Calculated properties

Compound & System & Theory & Remark & Result \\
\hline
an isolated pair of neutral Sb and Hg atoms & lowest electronic state found, relative to the separate atoms & scalar-relativistic PBE0 & not checked against measurements & E$_{int}$ at R = 0.4 Å 8788.9 eV; E$_{int}$ at R = 0.45 Å 6145.8 eV; E$_{int}$ at R = 0.5 Å 4453.1 eV; E$_{int}$ at R = 0.6 Å 2505.1 eV; E$_{int}$ at R = 0.7 Å 1452.8 eV; E$_{int}$ at R = 0.8 Å 869.9 eV \\
manganese–molybdenum neutral-atom pair in isolation & lowest-energy state found, with respect to the isolated atoms & scalar-relativistic ωB97M-V & not checked against measurements & E$_{int}$ at R = 1.2 Å 32.17 eV; E$_{int}$ at R = 1.3 Å 17.96 eV; E$_{int}$ at R = 1.4 Å 9.796 eV; E$_{int}$ at R = 1.5 Å 5.470 eV; E$_{int}$ at R = 1.6 Å 3.275 eV; E$_{int}$ at R = 1.8 Å 1.590 eV \\
manganese–thallium neutral-atom pair in isolation & lowest-energy state found, with respect to the isolated atoms & scalar-relativistic LDA & not checked against measurements & E$_{int}$ at R = 0.7 Å 771.1 eV; E$_{int}$ at R = 0.8 Å 451.7 eV; E$_{int}$ at R = 0.9 Å 277.8 eV \\
an isolated pair of neutral S and Mn atoms & lowest electronic state found, relative to the separate atoms & scalar-relativistic r2SCAN & not checked against measurements & E$_{int}$ at R = 0.2 Å 7683.5 eV; E$_{int}$ at R = 0.25 Å 4895.7 eV; E$_{int}$ at R = 0.3 Å 3205.0 eV; E$_{int}$ at R = 0.35 Å 2179.2 eV; E$_{int}$ at R = 0.4 Å 1530.4 eV; E$_{int}$ at R = 0.45 Å 1101.9 eV \\
an isolated pair of neutral He and Fe atoms & lowest electronic state found, relative to the separate atoms & scalar-relativistic r2SCAN & not checked against measurements & E$_{int}$ at R = 0.05 Å 10375.7 eV; E$_{int}$ at R = 0.07 Å 6554.0 eV; E$_{int}$ at R = 0.1 Å 3871.0 eV; E$_{int}$ at R = 0.125 Å 2726.6 eV; E$_{int}$ at R = 0.15 Å 2017.9 eV; E$_{int}$ at R = 0.2 Å 1199.6 eV \\
chromium–tellurium neutral-atom pair in isolation & lowest-energy state found, with respect to the isolated atoms & scalar-relativistic PBE0 & not checked against measurements & E$_{int}$ at R = 2.2 Å -1.668 eV \\
an isolated pair of neutral Ba and Hg atoms & lowest electronic state found, relative to the separate atoms & scalar-relativistic r2SCAN & not checked against measurements & E$_{int}$ at R = 0.4 Å 9312.6 eV; E$_{int}$ at R = 0.45 Å 6532.5 eV; E$_{int}$ at R = 0.5 Å 4740.2 eV; E$_{int}$ at R = 0.6 Å 2639.4 eV; E$_{int}$ at R = 0.7 Å 1528.2 eV; E$_{int}$ at R = 0.8 Å 931.8 eV \\
an isolated pair of neutral In and Sb atoms & lowest electronic state found, relative to the separate atoms & scalar-relativistic LDA & not checked against measurements & E$_{int}$ at R = 1.4 Å 46.27 eV; E$_{int}$ at R = 1.5 Å 29.58 eV; E$_{int}$ at R = 1.6 Å 18.65 eV; E$_{int}$ at R = 1.8 Å 6.603 eV; E$_{int}$ at R = 2 Å 1.286 eV; E$_{int}$ at R = 2.2 Å -0.902 eV \\
sodium–technetium neutral-atom pair in isolation & lowest-energy state found, with respect to the isolated atoms & scalar-relativistic Hartree-Fock & not checked against measurements & E$_{int}$ at R = 0.2 Å 8878.1 eV; E$_{int}$ at R = 0.25 Å 5481.2 eV; E$_{int}$ at R = 0.3 Å 3569.9 eV; E$_{int}$ at R = 0.35 Å 2448.9 eV; E$_{int}$ at R = 0.4 Å 1755.4 eV; E$_{int}$ at R = 0.45 Å 1291.3 eV \\
silicon–copper neutral-atom pair in isolation & lowest-energy state found, with respect to the isolated atoms & scalar-relativistic ωB97M-V & not checked against measurements & E$_{int}$ at R = 0.5 Å 790.2 eV; E$_{int}$ at R = 0.6 Å 458.7 eV; E$_{int}$ at R = 0.7 Å 269.5 eV; E$_{int}$ at R = 0.8 Å 154.3 eV; E$_{int}$ at R = 0.9 Å 90.25 eV; E$_{int}$ at R = 1 Å 54.45 eV \\
silver–mercury neutral-atom pair in isolation & lowest-energy state found, with respect to the isolated atoms & scalar-relativistic LDA & not checked against measurements & E$_{int}$ at R = 2.6 Å -0.682 eV \\
an isolated pair of neutral H and Ne atoms & lowest electronic state found, relative to the separate atoms & scalar-relativistic CCSD(T) & not checked against measurements & E$_{int}$ at R = 2 Å 0.158 eV; E$_{int}$ at R = 2.2 Å 0.077 eV; E$_{int}$ at R = 2.4 Å 0.035 eV \\
potassium–thallium neutral-atom pair in isolation & lowest-energy state found, with respect to the isolated atoms & scalar-relativistic CCSD(T) & not checked against measurements; lacks spin-orbit coupling, which matters here & E$_{int}$ at R = 2.8 Å 0.096 eV; E$_{int}$ at R = 3 Å -0.201 eV \\
antimony–gold neutral-atom pair in isolation & lowest-energy state found, with respect to the isolated atoms & scalar-relativistic PBE0 & not checked against measurements & E$_{int}$ at R = 0.4 Å 8687.5 eV; E$_{int}$ at R = 0.45 Å 6059.0 eV; E$_{int}$ at R = 0.5 Å 4377.1 eV; E$_{int}$ at R = 0.6 Å 2452.4 eV; E$_{int}$ at R = 0.7 Å 1417.3 eV; E$_{int}$ at R = 0.8 Å 842.5 eV \\
technetium–mercury neutral-atom pair in isolation & lowest-energy state found, with respect to the isolated atoms & scalar-relativistic PBE0 & not checked against measurements & E$_{int}$ at R = 1.5 Å 34.48 eV; E$_{int}$ at R = 1.6 Å 23.53 eV; E$_{int}$ at R = 1.8 Å 10.47 eV; E$_{int}$ at R = 2 Å 4.400 eV; E$_{int}$ at R = 2.2 Å 1.480 eV; E$_{int}$ at R = 2.4 Å 0.233 eV \\
zinc–silver neutral-atom pair in isolation & lowest-energy state found, with respect to the isolated atoms & scalar-relativistic Hartree-Fock & not checked against measurements & E$_{int}$ at R = 0.3 Å 8825.0 eV; E$_{int}$ at R = 0.35 Å 5914.9 eV; E$_{int}$ at R = 0.4 Å 4116.2 eV; E$_{int}$ at R = 0.45 Å 2974.6 eV; E$_{int}$ at R = 0.5 Å 2135.6 eV; E$_{int}$ at R = 0.6 Å 1121.4 eV \\